* bare Mo(110) surface versus an amorphous Si₃N₄ surface with 4.3 NH₂ per nm² and 4.3 NH per nm², initial uptake of bis(cyclopentadienyl)dihydridomolybdenum after the inhibitor (dimethylamino)trimethylsilane (100 Pa; a full layer wherever it stays), at 10 Pa precursor: transition-state theory on rev-vdW-DF2//r2SCAN+rVV10 (no better than guessing on published processes) (remark: this method missed its lab check on sticking probabilities; first steps on ideal surfaces, not a film's selectivity; one patch of a glass that a learned potential made; the slab has a lower form; this approach missed its lab check on selectivity; uptake on Mo(110) is rough) log10[uptake rate on Mo(110) / uptake rate on Si₃N₄] at 150 °C 13.4, log10[uptake rate on Mo(110) / uptake rate on Si₃N₄] at 250 °C 10.9, log10[uptake rate on Mo(110) / uptake rate on Si₃N₄] at 350 °C 9.3